DFT results

LaMnNiGe2 (#119)
functional: r2SCAN
volume-normalized absorption cross section of a small nanosphere in water (400–700 nm): 15 μm²/μm³
volume-normalized absorption cross section of a small nanosphere in water (700–1350 nm): 6.4 μm²/μm³

Rb2Ba2IrO6 (#12)
functional: r2SCAN with spin–orbit coupling
magnetocrystalline anisotropy K: 2.08 MJ/m³
magnetocrystalline anisotropy (MCA): 2.9 meV per magnetic atom

MgRh2PdB (#123)
functional: r2SCAN
rhodium site moment: 0.25 Bohr magnetons
palladium site moment: 0.14 Bohr magnetons

Ba3In9Bi2 (#71)
functional: r2SCAN
formation enthalpy: -0.48 eV per atom

Cs5Ac2F12 (#12)
functional: r2SCAN
DOS(E_F) (with SOC): 0.60 per eV per atom

CaNi6Ga4 (#187)
functional: r2SCAN
L*: 80
a* (CIELAB colour): -2
CIE b*: 8
C*_ab: 8

CsMgPdCl6 (C2)
functional: r2SCAN+rVV10
magnitude of C_Q(Mg): 2.47 MHz
highest NQR transition frequency for Mg: 0.677 MHz

Rb2SmTbO4 (#10)
functional: r2SCAN
electron effective mass m*: 0.62 m_0